Computed values

Q: What does DFT (PBEsol) give for NbTi₂MoN₄ (P4/mmm, No. 123) (at 8 gigapascals)?
A: The volumetric change is -2.346 %.